ThCr2Si2-type Co₂NdP₂, (101)-oriented surface, d_slab = 7.1 Å | PET-OMat-S (machine-learned potential) | specific surface energy: 1.03 J/m2
Zn3Se2Te [Cc], (010) surface, 12.3 Å film | PET-OMAD-S (machine-learned potential) | specific surface energy: 0.33 J/m2
PbMnTeO₆ [P312], (112̄0)-oriented surface, d_slab = 5.1 Å | r²SCAN+rVV10 (remark: not the ground state; doubtful: it includes the strain energy of another functional's geometry) | specific surface energy: 1.25 J/m2
PdCaGe [P2₁/c], (010)-oriented surface, d_slab = 8.6 Å | PBEsol | specific surface energy: 1.15 J/m2